When a (001) slab of rutile-type zirconium(IV) oxide (8.1 Å slab) is calculated with HSE06@PBE, the VBM depth below vacuum is 6.39 eV.